DFT results

Q: What does HSE06 hybrid DFT give for stannite Cu2GeTe4Zn (under uniaxial strain of -1.5% in the [100] direction)?
A: The volume per atom is 27 Å³/atom.

Task: estimate the r²SCAN+D3(BJ) result for PtSSe (R-3m) (+1.8% shear strain between [1-100] and [0001]).
Answer: lowest Γ-point phonon frequency excluding acoustic modes (imaginary reported as negative) 30.15 cm⁻¹